LC-ωPBE + transition-state theory with a kT/h prefactor run on a Si dangling bond (backed by three Si) near the interface of HfSiO4 on Si(001), 0.5 Å into the Si from interface 2, the lower (001) face of Si against HfSiO4, total charge 0, reaction: Si• + H2O → Si-OH + H (remark: one path at one site in one model; the released atom ends up bonded, not free; an end point may not be fully relaxed; more than one step, with one saddle converged; not checked against measurements) finished: log10 of the ZPE-corrected reverse rate constant in s⁻¹ at 125 °C = -0.8, log10 of the ZPE-corrected reverse rate constant in s⁻¹ at 400 °C = 5.0
RPBE + transition-state theory with a kT/h prefactor run on vacant O site near the boundary between non-crystalline La2O3 and non-crystalline SiO2, 0.3 Å into the amorphous SiO2 from interface 1, total charge 0, reaction: the O vacancy + H2 → 2 H on its cations (remark: one path at one site in one model; the H2 is bound to the site; not checked against measurements) finished: log10 of the ZPE-corrected reverse rate constant in s⁻¹ at 125 °C = 3.4, log10 of the ZPE-corrected reverse rate constant in s⁻¹ at 400 °C = 7.5
HISS + transition-state theory with a kT/h prefactor run on Si DB (back-bond neighbors: 1 Ge, 1 O, 1 Si) near the SiO2/strained Si0.5Ge0.5(001) interface (in-plane lattice constant of Si), 0.7 Å into the Si0.5Ge0.5 from interface 2, total charge -1, reaction: Si-H + H in a bond of the channel → bare Si + H2 (remark: one path at one site in one model; the bonds that change differ from those named; the products have a lower arrangement; the same calculation in HSE06 missed its lab check) finished: log10 of the ZPE-corrected reverse rate constant in s⁻¹ at 125 °C = 10.6, log10 of the ZPE-corrected reverse rate constant in s⁻¹ at 400 °C = 11.7
r2SCAN + transition-state theory with a kT/h prefactor run on an As dangling bond (backed by two Ga and one As) near the interface of Al2O3 on As-terminated GaAs(001), 1.6 Å into the GaAs from interface 2, the lower As-terminated (001) face of GaAs against Al2O3, total charge 0, reaction: As-H → H in one of that atom's back bonds (remark: one path at one site in one model; the bonds that change differ from those named; not checked against measurements) finished: log10 of the ZPE-corrected reverse rate constant in s⁻¹ at 125 °C = 0.1, log10 of the ZPE-corrected reverse rate constant in s⁻¹ at 400 °C = 5.5